DFT results

Crystal; Space group; Case; Method; Remark; Result
the aqueous cleavage of the Ge-O bond of Ge(OH)2F-OSiH3 (a cluster model of SiGe's oxide) by OH⁻; -; 3 further explicit waters, etchant at 1 mol/L, associative path; ωB97M-V/SMD//B3LYP-D4; this method missed its lab check; "Gibbs energy of the reactant complex relative to the separated reactants (25 °C) -22.1 kJ/mol; Gibbs energy of the first transition state relative to the separated reactants (Ge-O forms and 2 H transfers, 25 °C) 4.8 kJ/mol; Gibbs energy of the intermediate relative to the separated reactants (adduct, 25 °C) -65.2 kJ/mol; Gibbs energy of the second transition state relative to the separated reactants (Ge-O breaks, 25 °C) -12.9 kJ/mol; Gibbs energy of the product complex relative to the separated reactants (25 °C) -50.1 kJ/mol"
monoclinic HfO₂; -; Ru interstitial, charge +2, spin 1, about Ci symmetry, nucleus: Hf with 7 O at 2.04 to 2.21 Å, 2.97 Å from the atom with the most spin, mean of 2 alike; DD-PBE0 on HSE06 geometries; "hardly checked against measurements for such a metal; the ground state is unsure; the isotropic part lacks core polarization"; "isotropic ¹⁷⁷Hf hyperfine coupling a 3.27 MHz; axial ¹⁷⁷Hf hyperfine coupling b (A∥ = a + 2b) -0.16 MHz"
β-Si₃N₄; -; N vacancy, 3-fold Si-coordinated N site, mean distance 1.74 Å, total magnetic moment 1 μB for q = 0 and 0 μB for q = -1, metastable configuration for q = 0; r²SCAN + one-dimensional multiphonon theory with HSE06 coupling; "other routes probably dominate; such values missed their lab check badly, and real capture can be far faster"; "direct multiphonon capture cross-section at 300 K (electron capture at charge 0) 4.4e-22 cm²; direct multiphonon capture cross-section at 300 K (hole capture at charge -1) 9.6e-18 cm²"
α-cristobalite SiO₂(101) at a single-silanol coverage of 4.9 groups/nm²; -; etch step (*O)3Si(OH) + H2O(g) + NH3(g) → (*O)2Si(OH)2 + *OH + NH3(g) (H2O breaking the Si-O back bond, with NH3 as the proton's relay), 1.63 nm² supercell; r²SCAN+rVV10; -; change in the cell's outward dipole (after the step, with any gaseous product gone, from the surface before the step) -0.09 e Å
In2O3 (Ia-3) with Al on 3.12% of the In sites (9.5×10²⁰ cm⁻³); -; periodic array of neutral dopants, site beside 6 O, at the undoped r2SCAN lattice, site symmetry -3, no spin-orbit coupling; r2SCAN; "not checked against measurements; another form is close in energy, and other methods may prefer it"; "band velocity relative to the undoped band's (corrected for the array's band folding, conduction band, at the level that one electron per dopant would reach) 0.98; spectral weight kept by the unfolded band (conduction band, at the level that one electron per dopant would reach) 99 %; share of the band on Al (conduction band, at the level that one electron per dopant would reach) 0.5 %; share of the band on the replaced atom before doping (conduction band, at the level that one electron per dopant would reach) 1.8 %"
CoSi₂; Fm3̄m, No. 225; suspended (111)-oriented film, 1.84 nm in thickness,, 18-atomic-layer slab, both surfaces Si-terminated, unrelaxed spacing of 0.77 Å to the subsurface Co layer, ordered H adlayer (8.2 atoms/nm²) on the top surface, T = 300 K, transport along [12̄1]; RPBE on rescaled r²SCAN geometries; not checked against measurements; "ballistic conductance per width 16.1 G₀/nm; ballistic conductance per cross-sectional area 0.667 ×10¹⁵ S/m²; ratio to the bulk's ballistic conductance per area 0.836; ratio to the bulk's conductivity (at the same constant relaxation time) 0.675; ratio to the clean film's ballistic conductance (along the same crystal direction) 0.839"
an extra K atom in amorphous Ta2N; -; relaxed from the largest voids, mean over sites; PBEsol on r²SCAN geometries; "the same calculation in r2SCAN missed its lab check; a learned potential made the glass; single hops understate the barrier to diffusion"; "barrier of the easiest single hop 2.75 eV; solution energy at the easiest hop's saddle (against bulk K) 6.02 eV"
HCHO adsorbate on the N/Ti-terminated TiN(100) facet; -; -; optB88-vdW//rev-vdW-DF2; the same calculation in rev-vdW-DF2 missed its lab check on binding energies; "harmonic free energy of adsorption at 10 Pa (200 °C) -0.12 eV; harmonic free energy of adsorption at 10 Pa (300 °C) 0.14 eV; harmonic free energy of adsorption at 10 Pa (400 °C) 0.39 eV"